First-principles data

compound  system  theory  remark  result
amorphous In-Ga-Zn-O (In:Ga:Zn = 3:1:1)  O atom (bonded to 4 In; 3.00 Å from the defect) at an O vacancy holding one H (charge -1; as H on metal; the missing O was bonded to 2 In, 1 Ga and 1 Zn; nearest metals Zn at 2.0 Å, Ga at 2.1 Å, In at 2.3 Å, In at 2.5 Å and In at 3.2 Å)  r2SCAN meta-GGA  such values missed their lab check; a learned potential made the glass; it may ionize in a larger cell; metals trap two of the electrons, and in HSE06 such forms are almost never as stable as charge +1  quadrupole coupling C_Q of ¹⁷O 2.84 MHz; field-gradient asymmetry η 0.30
Cl adsorbed on clean Ir(100), coverage 20.4 nm⁻²  1.18 nm² cell  r2SCAN+rVV10  a rebuilt layer, which a real surface needn't reach; r2SCAN+rVV10's magnetism here may be an artefact; this method missed its lab check on level shifts  work function 7.36 eV; change in work function from the unmodified surface 1.63 eV